compound, symmetry, functional, relative energy E_rel (reference: P63/m structure) [meV atom⁻¹]
germanium(IV) nitride, I-43d, SevenNet-0 (machine-learned potential), 52.25